clean TiN(100), reaction [CH3O]* + Hf(NMe2)4 → NMe2* + [CH3O]Hf(NMe2)3 (Hf(NMe2)4 = tetrakis(dimethylamido)hafnium) at a full inhibitor layer of trimethoxy(propyl)silane (bound by Si(nPr)(OMe)3 → SiC5H13O2* + CH3O*; 1.7 per nm²), less one molecule per cell,, 1.78 nm² cell, gas at 10 Pa / transition-state theory on r²SCAN+rVV10 (remark: not checked against measurements; in the adsorbed product the ligand only bridges to the surface; with estimated vibrations) / Arrhenius-form activation energy for release of the gaseous product from the surface at 250 °C: 1.33 eV / log₁₀ of the Arrhenius prefactor for desorption of the gaseous reaction product, in s⁻¹, at 250 °C: 22.6 / decadic logarithm of the rate constant for release of the gaseous product from the surface in s⁻¹ at 250 °C: 9.8
atomic F adsorbed on graphite(0001), coverage 0.77 per nm² / rev-vdW-DF2//r²SCAN+rVV10 (remark: not checked against measurements) / adsorbate binding energy Eb (more negative = stronger binding): -1.90 eV / adsorption energy referenced to half a gas-phase F2 molecule: -0.72 eV
hydroxylated α-Al2O3(0001), with 15.3 bridging OH per nm², band of the skeletal bend at Mo bonded to five F and O (one mode per cell) at the reacting site before the step O-MoF5* + H2O → O-MoF4(OH)* + HF (earlier: MoF6 binds at O-H and loses F as HF), 1.4 nm² cell / r²SCAN+rVV10 (remark: not checked against measurements; less sure, as it couples to atoms that were held) / IIR per cell (E ⊥ surface): 14 km/mol
TiAl3 (I4/mmm), B trapped at a vacancy of Al, the lowest of the inequivalent Al sites, B next to 4 Ti and 8 Al, including the vacancy's formation, B taken from α-rhombohedral B, removed Al referred to the pure element / r²SCAN+rVV10 on rescaled r²SCAN geometries (remark: not checked against measurements) / solution energy without ZPE correction: 1.70 eV
Pd7Se2 (P21/c), r2SCAN structure, axes b < a < c / PBEsol / average carrier speed at the Fermi level: 2.72 ×10⁵ m/s
tetragonal SnP / r²SCAN + spin-orbit coupling (remark: not checked against measurements) / G/A (ballistic) across (001): 0.219 ×10¹⁵ S/m² / G/A (ballistic) across (100): 0.775 ×10¹⁵ S/m² / G/A (ballistic) across (110): 0.671 ×10¹⁵ S/m² / G/A (ballistic) across (101): 0.660 ×10¹⁵ S/m² / G/A (ballistic) across (111): 0.626 ×10¹⁵ S/m² / mean ballistic G/A, averaged over all planes: 0.593 ×10¹⁵ S/m²
CaCl⁻ + Cl dissociation channel of electron attachment to an isolated CaCl2 molecule / ωB97M-V//ωB97X-D3(BJ) (remark: not checked against measurements) / thermodynamic threshold energy at 0 K: 3.79 eV
atomic Cl/Cu(111), clean surface, coverage 1.14 per nm² / RPBE / shortest bond from adsorbate Cl to surface Cu: 2.43 Å
amorphous HfO2 with 6.7 OH per nm², reaction O-H* + HfCl4 → O-HfCl3* + HCl at a full inhibitor layer of trimethoxy(phenyl)silane (bound by SiPh(OMe)3 + H* → SiC8H11O2* + CH4O; 2.5 per nm²), 1.19 nm² cell, gas at 10 Pa / transition-state theory on r²SCAN+rVV10 (remark: not checked against measurements; an unconfirmed saddle; one patch of a glass that a learned potential made; other bonds change too; with estimated vibrations) / Arrhenius activation energy of the reaction from the adsorbed state at 250 °C: 1.37 eV / log10 of the prefactor of the reaction from the adsorbed state in s⁻¹ at 250 °C: 13.1 / log10 of the rate constant from the adsorbed state in s⁻¹ at 250 °C: -0.1 / common logarithm of the rate coefficient for the reverse process (per second) at 250 °C: 8.5 / log10 of the reaction probability at 250 °C: -9.6
4H-SiC (P63mc), F on C's site next to interstitial F, 4H polytype, charge +2, on the C site with 4 Si at 1.89 Å / r²SCAN (remark: such values missed their lab check) / average change in carbon 1s binding energy from its perfect-crystal value for 4 atoms 3.0 Å from the defect center (initial-state approximation): 1.22 eV / C 1s binding energy shift relative to defect-free bulk in the initial-state approximation (single atom 3.1 Å from the defect centre): 0.72 eV / C 1s BE(defective) − BE(pristine), initial state only, 6-atom mean for the lower-valued of 2 kinds of site at 3.2 Å from the defect centre: 0.72 eV / C 1s BE(defective) − BE(pristine), initial state only, single atom, higher-valued of 2 kinds of site at 3.2 Å from the defect centre: 0.76 eV
dissociative ionization of gas-phase C2F3Br by electron impact to give C2F3⁺ + Br + 2e⁻, parent molecule: bromotrifluoroethylene / r²SCAN-D4//ωB97X-D3(BJ) (remark: a ground state's spin is unsure) / thermodynamic threshold energy at 0 K: 13.11 eV
Mo/o-Hf0.5Zr0.5O2/Mo stack in short circuit ((001)-oriented Pca2_1 film, (110)-oriented metal), 8 cation planes thick, ordered alloy, bcc Mo strained to fit the film, abrupt single-domain model, polarization counted from cubic fluorite, polarized from bottom to top, with one O vacancy between cation planes 2 and 3 from the bottom, on a site that is fourfold in the bulk, one per 79 Å², neutral cell, planes counted from the interface that the polarization points away from / r²SCAN+rVV10 (remark: not checked against measurements) / defect-induced band shift in cation layer 1 with respect to the Fermi level: 0.00 eV / defect-induced band shift in cation layer 2 with respect to the Fermi level: 0.09 eV / defect-induced band shift in cation layer 3 with respect to the Fermi level: 0.10 eV / defect-induced band shift in cation layer 4 with respect to the Fermi level: 0.02 eV / defect-induced band shift in cation layer 5 with respect to the Fermi level: 0.02 eV / defect-induced band shift in cation layer 6 with respect to the Fermi level: 0.01 eV